Calculated properties

[r2SCAN meta-GGA] tetragonal PtPd₂In (space group #123), Au atom occupying a Pd lattice site, 25% Au doping: density of states within about 0.4 eV of the Fermi level = 0.525 states/eV per atom
[r2SCAN meta-GGA] tetragonal Ta₂Co (space group #140), Fe atom occupying a Co lattice site, on 1 of 8 sublattice sites: density of states within about 0.4 eV of the Fermi level = 0.900 states/eV per atom